Calculated properties

With HSE06, we obtain for SrPbBr4 (P4/nmm) a computed smallest direct gap of 3.831 eV.